Hf3Ir2RhAl3 [P-62m], (10-10) surface, 18.6 Å film by LDA → work function 3.99 eV
normal spinel Mg2SnO4 [Fd-3m] by MACE-MPA-0 (machine-learned potential) → formation energy -2.38 eV per atom
SrY$_{3}$Zn$_{4}$ [P4/mmm, No. 123], neutral Sr vacancy, 32-atom cell, μ$_{i}$ = μ$_{i}$(pure element) by PBEsol → formation energy 1.79 eV
CrCo2Ge [Fm-3m], neutral Ge vacancy, 32-atom cell, from the pure elements by SCAN+rVV10 (remark: doubtful: it includes the strain energy of another functional's geometry) → formation energy 4.72 eV
Ni$_{8}$Si$_{2}$Zn [Immm, No. 71], (0 0 1) surface, 10.6 Å thick by LDA (remark: doubtful: it includes the strain energy of another functional's geometry) → surface energy 2.81 J/m²
C$_{3}$NZr$_{6}$ [C2, No. 5] by PBEsol → formation energy -1.00 eV per atom
Ga$_{2}$Ru$_{2}$V$_{3}$ [R-3m, No. 166], (10-11) surface, 7.2 Å thick by r2SCAN → density of states within about 0.2 eV of the Fermi level 0.751 states/eV per atom
tin ditelluride (SnTe$_{2}$) [Pa-3, No. 205], I substituting for Te, site fraction 1/16 by r2SCAN → lattice constant a 7.612 Å, mean distance from the doped site to its 4 nearest neighbours 3.312 Å, change in volume per atom 0.183 %